Crystal & Space group & Functional & Calculated smallest direct gap [eV] \\
\hline
tetragonal PbHfO2S & P4/mmm & HSE06@PBE & 2.064 \\